DFT results

## dissociative (e,2e) reaction of gas-phase WF₂Cl₃ leading to neutral WFCl₃ and the F⁺ ion
ωB97M-V//ωB97X-D3(BJ) results
remark: not checked against measurements
thermochemical threshold energy at 0 K: 21.95 eV

## gas-phase ion-pair formation e⁻ + MeNH2 → CH3⁺ + NH2⁻ + e⁻, parent molecule: methylamine
ωB97M-V//ωB97X-D3(BJ) results
remark: not checked against measurements
thermochemical threshold energy at 0 K: 12.65 eV

## electron-impact fragmentation of TiBr₂ gas into the cation TiBr⁺ and the atomic anion Br⁻
B2GP-PLYP-D3(BJ)//ωB97X-D3(BJ) results
remark: not checked against measurements
thermochemical threshold energy at 0 K: 8.13 eV

## gas-phase ion-pair formation e⁻ + HNEtMe → CH3NHCHCH3⁺ + H⁻ + e⁻, parent molecule: ethylmethylamine
ωB97M-V//ωB97X-D3(BJ) results
remark: not checked against measurements
thermochemical threshold energy at 0 K: 8.34 eV